Calculations on orthorhombic La3Ni2Ge2 (space group #71) (anion: Ge) with r2SCAN yield an energy of hydrolysis to GeH4 of -1.97 eV per H₂O.